DFT results

r²SCAN+rVV10 gives Al_6/SiO₂(101) (α-cristobalite, 2.4 OSiMe3 nm⁻², 2.4 OH nm⁻²) (remark: this method missed its lab check; reactions weren't searched for, so a lower one may exist) an energy of the surface-bond-breaking configuration relative to the lowest-energy intact configuration of -3.70 eV.